Simulation summary

Compound & Space group & Case & Theory & Remark & Result & observed \\
\hline
VCo3 & Pm-3m & - & WC & - & wavenumber of the lowest-lying optical phonon at the Brillouin zone centre (negative if imaginary) 204.4 cm-1 & - \\
Ba2MgAl7 & P-4m2 & - & DFT-LDA & - & atomic volume 23.1 A^3/atom & - \\
Hf2VSSe5 & P3m1 & - & PBEsol+SOC & - & magnetic moment per atom 0.12 μ_B/atom & - \\
Lu2Mn3NiGa4 & C222 & - & r2SCAN meta-GGA & not the ground state & magnetic moment per atom 1.09 μ_B/atom & - \\
CsSbF6 & Fm-3m & - & HSE06 hybrid DFT & - & computed direct gap Eg,dir 8.021 eV & - \\
AgZn2AlTe4 & I-42m & - & DFT-LDA & - & electron effective mass m* 0.08 m_e & - \\
La2AsTe & P4/mmm & - & AM05 & - & wavenumber of the lowest-lying optical phonon at the Brillouin zone centre (negative if imaginary) 64.37 cm-1 & - \\
C40 NbSi2 & - & - & r2SCAN meta-GGA & - & formation energy -0.54 eV per atom & formation enthalpy -32.1 kcal/mol (298 K) \\
Cr2Mn & Cmcm & -0.8% biaxial strain in the (010) plane & PBEsol+DMFT & - & computed Eg 0.00 eV & - \\
NbAu2Zn3 & P4/mmm & - & AM05 & - & computed Eg 0.00 eV & - \\
ZnAlBO4 & I-4 & +0.8% biaxial strain in the (001) plane & PET-OMAD-S (machine-learned potential) & - & strain energy 0.677 meV per atom; average in-plane normal stress (+ tensile, − compressive) 1.387 GPa & - \\
MoTa4NbC6 & P3m1 & - & DFT (PBEsol) & - & electronic DOS in a window of about ±0.4 eV centered on the Fermi energy 0.378 states/eV per atom; G_VRH 220.0 GPa; E_VRH 543.6 GPa; elastic stiffness constant C11 617.3 GPa; elastic stiffness constant C12 182.0 GPa; elastic stiffness constant C13 228.4 GPa & - \\